Simulation summary

Task: estimate the DFT-r2SCAN result for triclinic ordered Hf₀.₅Zr₀.₅Br₁.₅Cl₂.₅ [No. 1] (remark: doubtful: it includes the strain energy of another functional's geometry).
Answer: energy of mixing ΔE_mix (reference states: HfZrCl₈ and HfZrBr₈, both in space group P2) 1.548 meV atom⁻¹

Q: What does PW91 give for monoclinic ordered Hf₀.₅Zr₀.₅Br₂Cl₂ [No. 3] (remark: doubtful: it includes the strain energy of another functional's geometry)?
A: The energy of mixing ΔE_mix (reference states: HfZrCl₈ and HfZrBr₈, both in space group P2) is -1.681 meV atom⁻¹.

Q: What does PBE+D3(BJ) give for triclinic ordered Hf₀.₅Zr₀.₅Br₃.₅Cl₀.₅ [No. 1]?
A: The energy of mixing ΔE_mix (reference states: HfZrCl₈ and HfZrBr₈, both in space group P2) is 1.186 meV atom⁻¹.